Calculated properties

ZnMn4S5 (space group I-4m2)
functional: r²SCAN
bulk modulus K: 63 GPa

Ti3BO (space group Cmcm)
functional: r²SCAN
total magnetic moment per atom: 0.00 μB/atom

LiBaAs (space group P-6m2), (11-21) face
functional: r²SCAN
remark: perhaps lowered by a distortion
surface energy γ: 0.64 J/m2

TcFe2P (space group I-4)
functional: r²SCAN
crystal density: 8.29 g/cm3
ΔE vs. competing phases: 57 meV per atom
cohesive energy: 5.03 eV/atom
density of states at the Fermi level: 0.58 per eV per atom

Ni2Mo3O8 (space group P63mc)
functional: HSE06
total magnetic moment per atom: 0.00 μB/atom

ReB (space group Cmcm)
functional: r²SCAN
bulk modulus K: 358 GPa

PtSi2O6 (space group P-1)
functional: r2SCAN+rVV10
crystal density: 5.20 g/cm3
ΔE vs. competing phases: 108 meV per atom
cohesive energy: 5.80 eV/atom

Zr6NS5O21F15 (space group P1)
functional: HSE06
calculated electronic band gap: 3.44 eV

VSi6C6HS2 (space group P3m1)
functional: r²SCAN
enthalpy of formation: -0.41 eV/atom

K4LiSn2N3 (space group P1)
functional: r²SCAN
crystal density: 2.64 g/cm3
ΔE vs. competing phases: 61 meV per atom
cohesive energy: 2.82 eV/atom
density of states at the Fermi level: 0.13 per eV per atom

Mn5TeCl9 (space group P21/c)
functional: r2SCAN+rVV10
total magnetic moment per atom: 0.00 μB/atom

CuFeGaRhO5 (space group P3m1)
functional: r2SCAN+U+rVV10
crystal density: 6.23 g/cm3
ΔE vs. competing phases: 51 meV per atom

Pb3Yb2SnTe6 (space group P3m1)
functional: HSE06
calculated direct band gap: 1.19 eV

PrCuO3 (space group Imma)
functional: r2SCAN+U
remark: 4f moments left out
total magnetic moment per atom: 0.00 μB/atom

TaV4Mn (space group F-43m)
functional: r²SCAN
shear modulus μ: 69 GPa
modulus of elasticity: 182 GPa

In2O (indium suboxide) (space group Pn-3m)
functional: r²SCAN
crystal density: 6.45 g/cm3
ΔE vs. competing phases: 633 meV per atom
cohesive energy: 2.94 eV/atom
density of states at the Fermi level: 0.41 per eV per atom
experimental value: In2O (phase not stated): density 6.99 g/cm³

SrNiIrO6 (space group P-31c)
functional: r2SCAN+U
enthalpy of formation: -1.40 eV/atom

Ba4ScCrRu2O12 (space group P4/mmm)
functional: r²SCAN
mean atomic volume: 13.0 Å^3/atom

Fe7Al (space group R-3m)
functional: r²SCAN
crystal density: 7.24 g/cm3
ΔE vs. competing phases: 21 meV per atom
cohesive energy: 4.62 eV/atom
density of states at the Fermi level: 0.54 per eV per atom

C16H2O6N16Se18S2 (space group P-1)
functional: HSE06+D3
total magnetic moment per atom: 0.00 μB/atom

Ca3Ru (space group Cmcm)
functional: r²SCAN
crystal density: 2.59 g/cm3
ΔE vs. competing phases: 66 meV per atom
cohesive energy: 3.07 eV/atom
density of states at the Fermi level: 0.46 per eV per atom

TaPtCu (space group Pnma)
functional: r²SCAN
crystal density: 16.37 g/cm3
cohesive energy: 6.17 eV/atom
density of states at the Fermi level: 0.652 per eV per atom

SrCoAs2O7 (space group P21/c)
functional: r2SCAN+U
crystal density: 4.46 g/cm3
ΔE vs. competing phases: -4 meV per atom

Cu4PdO5 (space group Cccm)
functional: HSE06
mean atomic volume: 11.1 Å^3/atom

FeVS2 (space group C2/c)
functional: r2SCAN+rVV10
calculated electronic band gap: 0.14 eV

TaWC2 (space group P63/mmc)
functional: r²SCAN
shear modulus μ: 169.6 GPa
modulus of elasticity: 440 GPa

V2Ni2In (space group P4/mbm)
functional: r²SCAN
total magnetic moment per atom: 0.00 μB/atom

ZnAl2Se4 (zinc aluminum selenide) (space group P-3m1)
functional: r²SCAN
enthalpy of formation: -0.84 eV/atom

CsW4O12 (space group Im-3m)
functional: r²SCAN
total magnetic moment per atom: 0.00 μB/atom

CuSc2O4 (space group P21/c)
functional: r²SCAN
energy by which FM order is favored over the best competing order: -3 meV per magnetic atom

Zn3ScN3 (space group R-3m)
functional: r²SCAN
enthalpy of formation: -0.63 eV/atom

Lu2Fe9Ga (space group P-6m2), (10-11) face
functional: r²SCAN
surface energy γ: 2.03 J/m2